Formula, Space group, Method, Remark, Mixing energy relative to Ge and Si in the Fd-3m structure [meV per atom]
SiGe7, #215, PET-OMat-S (machine-learned potential), -, 9.893
Si3Ge5, #215, PBE, doubtful, 26.37